First-principles data

Formula & Space group & Case & Functional & Remark & σ (uniaxial, tension positive) [GPa] \\
\hline
Cu3Au-type PtCu3 & - & uniaxially strained by +2.4% along [001] & LDA & doubtful & 2.606 \\
α-MgH2 & P42/mnm & -1% uniaxial strain along [110] & PBEsol & doubtful & -1.058 \\